DFT results

ReOs intermetallic (space group Pmma)
functional: SG4
mean density of states in a window of roughly ±0.4 eV centred on E_F: 0.654 states/eV per atom
ΔE_mix vs. P63/mmc Re and P63/mmc Os: -96.74 meV/atom

Nb4 S7 Te1 (space group P3m1)
functional: r²SCAN+D3(BJ)
mean density of states in a window of roughly ±0.4 eV centred on E_F: 0.523 states/eV per atom
highest Γ-point phonon frequency of the simulation cell: 385.4 cm⁻¹
mixing enthalpy with respect to P-3m1 NbTe2 and P-3m1 NbS2: 8.088 meV/atom

V2Pt3Pd intermetallic (space group Pmm2)
functional: vdW-DF-cx
mean density of states in a window of roughly ±0.4 eV centred on E_F: 0.739 states/eV per atom

Li3CrMo2O6 (lithium chromium molybdenum oxide) (space group C2/m)
functional: SOGGA11
remark: not the ground state
mean density of states in a window of roughly ±0.4 eV centred on E_F: 0.239 states/eV per atom
spin polarization near E_F: -22.67 %
largest local magnetic moment (spin contribution): 1.801 Bohr magnetons